Simulation summary

amorphous InGaZnO4 of low density (4.75 g/cm³), O atom (bonded to 1 In, 1 Ga and 1 Zn; 3.91 Å from the defect) at an O vacancy holding one H (charge +1; as H on metal; the missing O was bonded to 2 In, 1 Ga and 1 Zn; nearest metals Zn at 2.1 Å, Ga at 2.2 Å, In at 2.6 Å, In at 2.7 Å and Ga at 3.3 Å) by HSE06 on r2SCAN geometries (remark: such values missed their lab check; a learned potential made the glass) => quadrupole coupling C_Q of ¹⁷O 4.95 MHz